Calculated properties

HSE06 at r2SCAN's lattice run on diamond cubic silicon (space group Fd3̄m, No. 227), C-N pair (C_Si–N_Si), charge 0, C3v symmetry, local vibrational mode: the highest of 2, 2-fold degenerate finished: harmonic vibrational frequency (64-site supercell, single k-point) = 735 cm^-1
r2SCAN+rVV10 run on hydroxylated monoclinic HfO2(-111), with 2.3 terminal OH and 2.3 bridging OH per nm², band of the skeletal bend at C bonded to C and three F (mixed with the skeletal bend at C bonded to C and two O; the highest in wavenumber of 4 such; one mode per cell) at the reacting site after the step OH* + CF3COOH → O2CCF3* + H2O, 1.3 nm² cell (remark: such values missed their lab check in r2SCAN+rVV10; the product may have lower forms) finished: harmonic frequency = 720 cm^-1, harmonic frequency with H replaced by D = 720 cm^-1
r2SCAN+rVV10 run on β-Si₃N₄(0001) functionalized with NH₂ at 6.0/nm² and NH at 6.0/nm², gain peak (mostly the symmetric N-H stretch of hydrogen-bonded NH2 bonded to Si) in the infrared difference spectrum (after less before, reacting groups only, field normal to the surface, 20 cm-1 line width) of the step N-H* + HfCp(NMe2)3 → N-Hf(C5H5)(NMe2)2* + HNMe2, cell covering 1.5 square nanometres (remark: such values missed their lab check in r2SCAN+rVV10; the product may have lower forms) finished: harmonic frequency = 3438 cm^-1
r²SCAN run on 4H-silicon carbide, P-C pair (P_Si–Cᵢ), 4H polytype, charge +1, Cs symmetry, local vibrational mode: the 4th highest of 4, in a phonon gap (remark: its lab check passed, but had no case like this; the ground state's spin is unsure) finished: harmonic vibrational frequency = 662 cm^-1, vibrational frequency in the harmonic approximation with the defect's C labelled as ¹³C rather than ¹²C = 657 cm^-1
rev-vdW-DF2 run on hydroxylated α-Al₂O₃(0001) with a bridging OH density of 15.3 nm⁻², band of the O-H stretch of hydrogen-bonded OH bonded to two Al and Hf (the lower in wavenumber of 2 such; one mode per cell) at the reacting site after the step O-HfCl3* + H2O → O-HfCl2(OH)* + HCl (earlier: HfCl4 binds at O-H and loses Cl as HCl), cell covering 1.4 square nanometres (remark: such values missed their lab check in r2SCAN+rVV10; the product may have lower forms) finished: harmonic frequency = 3203 cm^-1
GGA-PBEsol run on amorphous SiO2 with 4.1 OH per nm², band of the Si-O stretch of OH bonded to Si (mixed with the motion of the slab's own bonds; symmetric Si-O stretch of OH bonded to Si; the lower in wavenumber of 2 such; one mode per cell) at the reacting site after the step O-H* + SiMe3Cl → O-SiMe3* + HCl, 1.5 nm² cell (remark: such values missed their lab check in r2SCAN+rVV10; one small patch, and a learned potential made the glass; the product may have lower forms) finished: harmonic frequency = 930 cm^-1